Computed values

| Crystal | Case | Method | Remark | Harmonic wavenumber [cm-1] |
|---|---|---|---|---|
| α-cristobalite SiO2(101) with 4.9 single silanols per nm² | band of the O-H stretch of OH bonded to Si (one mode per cell) at the reacting site before the step O-Ru(C5H5)* + HCOOH → O-Ru(O2CH)* + CpH (earlier: RuCp2 binds at O-H and loses Cp as CpH), 1.6 nm² cell | rev-vdW-DF2 | such values missed their lab check in r2SCAN+rVV10 | 3631 |